Calculated properties

Mn diffusion along the coincidence interface of Rh(111) with β-Si3N4(0001), matched at 25:3 surface cells, rotated by 30°, Si3N4 strained by 2% and 2% by r2SCAN meta-GGA (remark: this method missed its lab check; an idealized interface) → segregation energy referenced to the solute's lowest-energy site in bulk Rh (negative values favor segregation) -0.41 eV
amorphous In-Ga-Zn oxide (In:Ga:Zn = 1:2:1), Zn atom (bonded to 4 O; 2.90 Å from the defect) at an O vacancy (charge 0; the missing O was bonded to 1 In and 2 Ga; nearest metals Ga at 1.5 Å, Ga at 1.6 Å, In at 2.3 Å, Zn at 2.9 Å and Zn at 2.9 Å) by r2SCAN meta-GGA (remark: such values missed their lab check; a learned potential made the glass) → ⁶⁷Zn quadrupole coupling C_Q (eQV_zz/h) 14.1 MHz, electric field gradient asymmetry parameter 0.33
amorphous Ga-Zn oxide (Ga:Zn = 2:1), Ga atom (bonded to 5 O at 1.87 to 2.03 Å), defect-free, quenched sample 8 by LAK on r2SCAN geometries (remark: such values missed their lab check; a learned potential made the glass) → C_Q (e²qQ/h) of ⁷¹Ga -9.8 MHz
wurtzite AlN (space group P63mc), Mg substituting for Al, spin-polarized, total moment 1 μB at charge state 0 and 0 μB at charge state -1 by r2SCAN meta-GGA → ΔQ (0/-1) 0.79 amu^½ Å, maximum displacement of any atom between the q = 0 and q = -1 geometries 0.07 angstrom
gaseous SbO2, name: antimony dioxide by binary-encounter-Bethe (BEB) theory on G0W0 levels//ωB97X-D3(BJ) (remark: not checked against measurements) → electron energy at the peak of the ionisation cross section 80 eV
wurtzite GaN (space group P63mc), Fe substituting for Ga adjacent to Li at an interstitial site, charge 0, spin 2, about Cs symmetry, nucleus: Ga with 4 N at 1.91 to 1.97 Å, 3.19 Å from the atom with the most spin by HSE06 hybrid DFT (remark: the isotropic part lacks core polarization) → ⁶⁹Ga isotropic hyperfine coupling 9.18 MHz, anisotropic part (A∥ − a_iso)/2 of the ⁶⁹Ga hyperfine interaction 0.82 MHz
amorphous In-Ga-Zn-O (In:Ga:Zn = 5:1:3), Ga atom (bonded to 4 O; 3.32 Å from the defect) at interstitial H (charge -1; as H on metal; nearest metals Zn at 1.7 Å, In at 1.9 Å, In at 2.7 Å, In at 3.3 Å and Ga at 3.3 Å) by r2SCAN meta-GGA (remark: not checked against measurements; a learned potential made the glass; usually not the lowest form at this charge; without the cell's charged background, about 0.2 eV higher per unit of positive charge; with the core hole its sign may differ) → Ga 1s binding energy shift without final-state effects, relative to the Ga average in the defect-free film 0.08 eV, defect-induced initial-state shift in the Ga 1s binding energy of the same atom -0.03 eV
reaction H2* + F* → HF* + H* on Ir(211) precovered with 14.6 F per nm², supercell area of 1.09 nm² by optB88-vdW//rev-vdW-DF2 (remark: the same calculation in rev-vdW-DF2 missed its lab check on clean surfaces' barriers; the layer has a lower arrangement that the search missed; the layer rearranges into a higher form than its reference, and a lower one may exist; the clean surface's value is doubtful; the clean surface was searched harder than the layer; it binds differently on the clean surface) → transition-state destabilization relative to the clean surface, both energies referenced to the gas (positive = less stable) 1.44 eV
a-In-Ga-O (cation ratio In:Ga = 1:2), Ga atom (neighbours O at 1.82, 1.86 and 1.86 Å; H at 1.61 Å; nearest metal Ga at 3.02 Å; 1.61 Å from the defect) at an O vacancy holding one H (charge -1; as H on metal; the missing O was bonded to 3 Ga; nearest metals Ga at 1.9 Å, Ga at 2.1 Å, Ga at 2.4 Å, Ga at 2.7 Å and Ga at 3.4 Å) by r2SCAN ΔSCF (remark: not checked against measurements; a learned potential made the glass; it may ionize in a larger cell; metals trap two of the electrons, and in HSE06 such forms are almost never as stable as charge +1; without the cell's charged background, about 0.2 eV higher per unit of positive charge) → Ga 2p core-level binding energy shift relative to the Ga average in the defect-free film -0.04 eV
clean InP(111)A-2×2, neutral C atom on P's site, 1.80 nm² cell by HSE06-D3(BJ)//r2SCAN+rVV10 (remark: r2SCAN+rVV10 missed its lab check; a carrier lies partly on the slab's underside; its electronic state is in doubt) → segregation energy from the sixth atomic layer to the second atomic layer (a fourfold site), negative if favourable 0.13 eV, energy of segregation from the sixth to the second atomic layer at a threefold site, negative when favourable -0.10 eV, E_seg(6→4), negative = favourable 0.12 eV
one Si atom on free-standing graphene with a four-atom hole (one C and its three neighbours) by rev-vdW-DF2 on r2SCAN+rVV10 geometries (remark: barely checked against measurements) → E(host) + E(free atom) − E(host + atom) at the lowest-energy site 3.95 eV, energy of the most stable site referenced to the pristine-sheet adatom -3.27 eV
gas-phase oxidative addition IrCp + CH3OH → IrH(CH3O)Cp by ωB97X-D3(BJ) → Hirshfeld stockholder charge of the first reactant's iridium atom 0.05 e, length of the reacting O–H bond in the second reactant 0.96 angstrom, second-reactant Mayer bond order for the O–H bond that undergoes reaction 0.98, q(O) (Hirshfeld, second reactant) -0.26 e
Ru (space group P63/mmc), ordered alloy with indium at a site fraction x = 1/16 on the ruthenium sublattice, cell formula Ru15In, SG P-6m2, charge 0, tensile axis [0001], other σij = 0 by r2SCAN meta-GGA (remark: run without spin, though a magnetic state lies lower at the highest stress) → spacing of the Ru-Ru neighbours stretched most by the load at 0% strain in tension 2.658 angstrom, spacing of the Ru-Ru neighbours stretched most by the load at 1% strain in tension 2.673 angstrom, spacing of the Ru-Ru neighbours stretched most by the load at 2.5% strain in tension 2.699 angstrom, spacing of the Ru-Ru neighbours stretched most by the load at 5% strain in tension 2.746 angstrom, spacing of the Ru-Ru neighbours stretched most by the load at 7.5% strain in tension 2.817 angstrom, spacing of the Ru-Ru neighbours stretched most by the load at 10% strain in tension 2.931 angstrom
anatase TiO2 (space group I41/amd), N substituting for O adjacent to N substituting for O, charge +1, spin 1/2, about Cs symmetry, nucleus: O with 3 Ti at 1.92 to 1.99 Å, 2.9 Å from the atom with the most spin, mean of 2 alike by HSE06 hybrid DFT (remark: this charge is never the stable one) → principal component of A(¹⁷O) with the smallest absolute value -0.29 MHz, ¹⁷O A-tensor eigenvalue of intermediate magnitude -0.46 MHz, ¹⁷O A-tensor eigenvalue of largest magnitude -8.13 MHz, core contribution to the ¹⁷O Fermi contact term 1.67 MHz
a Ge vacancy near the interface of Al2O3 on Ge(001), 7.6 Å into the Ge from interface 1, the upper (001) face of Ge against Al2O3, at a site bonded to 4 Ge by HSE06 hybrid DFT (remark: one site in one model; shallow levels aren't counted; a nearby site is lower; a lower state of another sort isn't counted) → equilibrium trap charge state with EF at Ev of Ge -1 e, thermodynamically stable charge state for EF at the Ge CBM -3 e
an N vacancy near the interface of Al2SiO5 on GaN(0001), 4.1 Å into the GaN from interface 1, the Ga face, (0001), of GaN against Al2SiO5, at a site bonded to 4 Ga by TASK (remark: one site in one model; one charge is only metastable; the same calculation in HSE06 missed its lab check) → defect transition level (+3/+2) above EV of GaN -0.04 eV, defect transition level (+3/+1) above EV of GaN -0.11 eV, defect transition level (+2/+1) above EV of GaN -0.18 eV
clean NiSi(010) slab (Miller indices referred to the Pnma cell with b shortest), surface Si atom (bonded to 4 Ni and Si, and to Si of the adsorbate; 0.1 Å above the adsorbate-free surface's top heavy atom) beside intact adsorbed SiI4, adsorbed at a surface density of 0.89 × 10¹⁴ per cm² by r2SCAN ΔSCF on r2SCAN+rVV10 geometries (remark: its lab check passed, but had no case like this; the thin slab distorts; the surface is metastable, as it has a lower form; partly dissociated, with a bond stretched by over 18%; at best metastable, as a reacted form is lower) → binding energy of the Si 2p3/2 photoemission line (zero at the Fermi level, calibrated using one measured line) 99.35 eV, ΔBE(Si 2p3/2) vs. the substrate peak -0.21 eV, Si 2p3/2 XPS shift due to initial-state effects, measured from the substrate's own peak -0.17 eV, final-state term of ΔEB(Si 2p3/2) relative to the substrate peak -0.04 eV
gas-phase reaction IrHF5 + H2 → IrH2F4 + HF by CCSD(T)//ωB97X-D3(BJ) (remark: the same calculation in ωB97M-V missed its lab check on activation energies; one step's saddle wasn't found in DFT; a far lower saddle may exist; strong spin-orbit coupling is left out; its basis overbinds saddles with such heavy atoms, so the barrier is probably too low) → transition-state enthalpy at 298 K relative to the separated reactants, doublet path, step 1 of 2 172.9 kJ mol⁻¹
reaction 2 MoCl4(g) + 8/3 NH3(g) → Mo2N(s) + 5/6 N2(g) + 8 HCl(g) by r2SCAN+rVV10//rev-vdW-DF2 (remark: this method missed its lab check, putting depositions too far uphill) → ΔE_elec of reaction 3.20 eV, ΔG at 200 °C with each gas at 1 bar 0.15 eV, ΔG at 300 °C with each gas at 1 bar -0.32 eV, ΔG at 400 °C with each gas at 1 bar -0.80 eV
Mo(CO)6/hydroxylated m-HfO2(001), bridging OH density 7.6 nm⁻², molecularly adsorbed at 0.95 per nm² by RPA+rSE@PBEsol//r2SCAN+rVV10 (remark: not checked against measurements) → Ead (negative values indicate attraction to the surface) -0.71 eV
a-SiCN:H with 21 at.% H (modeled as Si46N32C26H28), reaction Si-H + HBr → Si-Br + H2 of one molecule with one Si-H bond, at one 1.49 Å bond picked for a low transition state, with the attacked Si bonded to H at 1.49, N at 1.81, C at 1.94 and C at 2.13 Å, and the leaving H to 1 Si by transition-state theory on r2SCAN+rVV10 (remark: not checked against measurements; the glass is a bond-switching model; this glass's gap and easiest reactions may be those of defects; the highest of 2 saddles; no tunnelling or back reaction) → log10(k/s⁻¹) at 400 °C, with the molecule already next to the bond 8.9, log10 of the reaction rate per bond in s⁻¹ at 400 °C, in equilibrium with the gas at 1 bar 5.3, log10(k/s⁻¹) at 900 °C, with the molecule already next to the bond 10.8, log10 of the reaction rate per bond in s⁻¹ at 900 °C, in equilibrium with the gas at 1 bar 5.8
monolayer MoS2 decorated with F at 2.9 per nm², recoil ejection of F from the surface, 1.40 nm² slab at 0 K, outermost F launched along the outward normal, 1 bond to substrate Mo by r2SCAN molecular dynamics (remark: not checked against measurements) → critical recoil energy 5.40 eV, threshold recoil energy divided by the unrelaxed removal energy 1.10
short-circuited W(110)/HfO2(001)/W(110) capacitor with a polar Pca2_1 film, 8 cation planes thick, bcc W strained to fit the film, abrupt single-domain model, polarization counted from cubic fluorite, with 1/2 O removed for each outermost cation at its top interface, at the bottom electrode by PBEsol on r2SCAN+rVV10 geometries (remark: the same calculation in r2SCAN+rVV10 missed its lab check; includes any change in the interface's bonding) → n-type SBH difference between polarization states (away from minus toward the electrode) -0.61 eV
the aqueous cleavage of the Si-O bond of Si(OH)3-OSi(OH)3 (a cluster model of SiO2) by H3PO4, 2 further explicit waters, etchant at 1 mol/L, associative path by LC-ωPBE-D3(BJ)/SMD//B3LYP-D4 (remark: this method missed its lab check) → G_rel of the reactant complex (RC) at 25 °C, with the infinitely separated reactants set to zero 3.3 kJ mol⁻¹, Gibbs free energy change at 25 °C from the separated reactants to transition state 1 (Si-O bond-forming step) 43.5 kJ mol⁻¹, Gibbs free energy at 25 °C of adduct intermediate Int1 referenced to the infinitely separated reactants 38.9 kJ mol⁻¹, Gibbs free energy of the second transition state (H transfer) relative to the separated reactants at 25 °C 58.1 kJ mol⁻¹, Gibbs free energy of the second intermediate (adduct) relative to the separated reactants at 25 °C 50.7 kJ mol⁻¹, ΔG‡ for Si-O bond cleavage via TS3 measured from the separated reactants at 25 °C 72.3 kJ mol⁻¹
hexagonal Pd2Si (palladium silicide) (space group P-62m), Bi diffusion by exchange with a vacancy, substituting for Pd, as a complex with a vacant Pd site by r2SCAN meta-GGA → QTAIM (Bader) net atomic charge of Bi at the saddle point 0.60 e, magnetic moment of Bi at the transition state 0 Bohr magnetons, relaxation volume at the saddle point 14.9 Å3, shortest Bi-Pd interatomic distance at the saddle point 2.70 angstrom, shortest Bi-Si interatomic distance at the saddle point 2.97 angstrom
a-In-Ga-O (cation ratio In:Ga = 1:1), hydroxyl's O at interstitial H (charge +1) by LAK with a full core hole on r2SCAN geometries (remark: such values missed their lab check; a learned potential made the glass; some sites include a lasting rearrangement of the glass) → O K-edge XAS center-of-mass shift vs. the same atom with no defect (avg. of 32 sites) 1.04 eV, defect-induced shift of the O K-edge XAS centroid for the same atom (lowest of 32 sites) 0.62 eV, shift in the centre of gravity of the O K-edge absorption with respect to the same atom in the absence of the defect, maximum across 32 sites 1.39 eV, O K-edge XAS centroid shift std. dev. (1σ, 32 sites) 0.21 eV, shift of the O K-edge absorption centroid relative to the same atom without the defect, mean over the 5 sites bonded to 2 In 0.93 eV, O K-edge absorption centroid shift relative to the same atom without the defect, averaged over the 9 sites coordinated by 2 In and 1 Ga 1.01 eV
SiO2 (amorphous, surface OH: 4.1 nm⁻²), band of the symmetric C-H stretch of CH2 bonded to two C (one mode per cell) at the reacting site before the step O-H* + O-Ru(EtCp)* → (O)2Ru* + EtCpH (earlier: Ru(EtCp)(dmpd) binds at O-H and loses dmpd as Hdmpd; dmpd = 2,4-dimethylpentadienyl), 1.5 nm² surface cell by rev-vdW-DF2 (remark: not checked against measurements; one small patch, and a learned potential made the glass) → infrared intensity I⊥ (per cell, field perpendicular to the surface plane) 4.9 km/mol
H interstitial near the interface of pseudomorphic Al0.5Ga0.5N with GaN(0001), in GaN, 2.7 Å from the Ga-face GaN(0001)/Al0.5Ga0.5N interface (no. 1), bonded to 1 N for q = +1 and 3 Ga for q = -1 by HSE06 hybrid DFT (remark: one site in one model; one charge is only metastable; its depth differs with its charge; this method missed its lab check; includes rebonding) → vertical charge transition level above the GaN VBM (charge 0 → +1) 0.02 eV, ionic relaxation energy in charge state +1 after a vertical transition from charge state 0 3.75 eV, ΔQ (+1/0) 7.4 amu^½ Å
amorphous Si2N2O with 1.7 NH2, 3.4 OH and 3.4 NH per nm², etch step (*NH)2(*O)Si(OH) + HCl(g) → (*NH)2SiCl(OH) + *OH (HCl breaking the Si-O back bond), at the Si that starts bonded to O at 1.62, O at 1.66, N at 1.70 and N at 1.73 Å, whose 1.66 Å bond breaks, 1.18 nm² cell by HSE06-D3(BJ)//r2SCAN+rVV10 (remark: r2SCAN+rVV10 missed its lab check on barriers; a higher saddle may lie on the way; its edge-sharing tetrahedra may be unusually reactive; one patch of a glass that a learned potential made; one site of one small amorphous model; the saddle covers only a later part of the step; the saddle covers only part of the step; the surface is metastable, as it has a lower form) → reverse barrier height 1.03 eV
amorphous Ga-Zn oxide (Ga:Zn = 1:5), O atom (bonded to 4 Zn; 3.47 Å from the defect) at interstitial H (charge -1; as H on metal; nearest metals Zn at 1.7 Å, Zn at 1.7 Å, Ga at 2.9 Å, Zn at 3.2 Å and Zn at 3.2 Å) by r2SCAN meta-GGA (remark: such values missed their lab check; a learned potential made the glass; usually not the lowest form at this charge) → ¹⁷O C_Q -1.75 MHz, electric field gradient asymmetry parameter 0.51
oxygen vacancy near the SiO2/GaN(1-100) interface, d = 3.9 Å from interface 1 into a-SiO2, local coordination 2 × Si by HSE06 hybrid DFT (remark: one site in one model; this method missed its lab check) → defect transition level (+2/0) above EV of GaN 0.93 eV, depth of the (+2/0) level below the GaN conduction band minimum 2.28 eV, Fermi level above the amorphous SiO2 VBM at which charge states +2 and 0 have equal formation energy 1.94 eV, trap depth below the conduction band of amorphous SiO2, +2/0 transition 5.53 eV
interstitial O2 molecule in a-GaZnO with Ga:Zn = 5:1, void-adjacent site where it sits as triplet O2 in charge state 0, neither O bonded to a metal by HISS (remark: a learned potential made the glass; not checked against measurements, and a related check on crystals missed; one site in one model) → correlation energy U 0.09 eV